DFT results

When CuIn3 (space group R-3m) is calculated with SevenNet-l3i5 (machine-learned potential), the E_form is 0.07 eV per atom. When zirconium germanate (ZrGeO4) (space group P-4m2) is calculated with LAK (remark: doubtful), the hole effective mass (harmonic mean over directions) is 1.573 m_e. We ran DFT (PBEsol) on MnNiCl4 (space group P4/nbm) (remark: doubtful) and found that its maximum local spin moment is 4.360 Bohr magnetons. We ran LAK on TiPtSi2 (space group Pmmm) and found that its density of states within about 0.4 eV of the Fermi energy is 0.509 states/eV per atom. When InBN2 (space group P3m1) is calculated with LAK, the hole effective mass (harmonic mean over directions) is 0.414 m_e. We ran DFT (LDA) on ScSbSe2Te (space group R3m) and found that its volume is 26.0 Å³/atom. When InHgO (space group Pmmm) (P = 15 GPa) is calculated with DFT (PBE), the density of states within about 0.4 eV of the Fermi energy is 0.352 states/eV per atom. When InB2N3 (space group Fmm2) is calculated with rVV10 (remark: without LO-TO splitting), the highest phonon wavenumber at q = 0 (without LO–TO splitting) is 1115 1/cm.